At the RPBE level, Ga diffusion along the Σ7 (21-30)[0001] symmetric tilt grain boundary in hcp Ru (remark: the same calculation in r2SCAN missed its lab check) shows a segregation energy referenced to the solute's lowest-energy site in bulk Ru (negative values favor segregation) of -0.81 eV.